Calculated properties

compound; space group; case; functional; remark; result; expt.
HfTiO4; I-4m2; (100) surface, 5.8 Å film; SevenNet-l3i5 (machine-learned potential); -; surface energy 0.74 J/m²; -
Pb3SSe2 (001); Immm, No. 71; 6.5-Å-thick slab; r2SCAN; doubtful: it includes the strain energy of another functional's geometry; surface energy 0.59 J/m²; -
SnGe; P21/m, No. 11; -; revPBE; -; density of states within about 0.4 eV of the Fermi level 0.087 states/eV per atom; -
Al4PAs3; Cm; (010) surface, 7.9 Å film; LDA; doubtful: it includes the strain energy of another functional's geometry; surface energy 0.84 J/m²; -
magnesium ditantalate; P42/mnm, No. 136; -; PBE; doubtful: it includes the strain energy of another functional's geometry; energy of formation -2.90 eV per atom; -
Li4NH; I41/a; (001) surface, 4.9 Å film; WC; -; ionization potential 2.51 eV; -
Hf4CN3; Pm-3m; Ta substituting for Hf (next to 2 C and 4 N), 1 in 16; PBEsol; -; density of states within about 0.4 eV of the Fermi level 0.282 states/eV per atom; -
SrCaNbTiO6; Pmmm, No. 47; -; PBE; -; volume 12.6 Å³ per atom; -
Sn2SSe; Pmc21, No. 26; 2D slab, 1 monolayer; HSE06@PBE; -; electron affinity 3.02 eV; -
K4ZnP2; R-3m; (11-20) surface, 5.6 Å film; HSE06@PBE; -; computed band gap 1.11 eV; -
SnGeC2; P21/m, No. 11; -; PBE; -; energy of formation 0.66 eV per atom; -
NaLi2N3C3O3; Cm, No. 8; -; PBE; -; "shear modulus (Hill average) 7.19 GPa; Young's modulus (Hill average) 19.15 GPa; highest zone-centre vibration of the computed cell 2250 cm⁻¹; energy of mixing from NaNCO and LiNCO in the R3m structure 5.065 meV/atom; Poisson's ratio (Hill average) 0.332; longitudinal speed of sound in a polycrystal 3.993 km/s"; -
B2 MnZn; -; -; PBE; -; "density of states within about 0.4 eV of the Fermi level 0.609 states/eV per atom; largest spin moment on one atom 3.372 μB"; Mn0.50Zn0.50 (alloy, β1, CsCl type, Pm-3m): ordered moment = 3.4 μB (for Mn, canted, total Mn moment, neutron diffraction)
BSb; -; Ge substituting for B in a sheet, 1 in 16; RPBE; -; ionization potential 4.42 eV; -
RbAg4In6; P-6m2, No. 187; Hg_Ag center (9-fold site), 25% Hg doping; r²SCAN+D3(BJ); -; density of states within about 0.4 eV of the Fermi level 0.331 states/eV per atom; -
HfZrTiN3 (010); Imm2, No. 44; 6.7-Å-thick slab; PBEsol; -; density of states within about 0.2 eV of the Fermi level 0.354 states/eV per atom; -